Sr2Cu(AsO4)2 in C2/m by r2SCAN+U -> computed min. direct gap 2.60 eV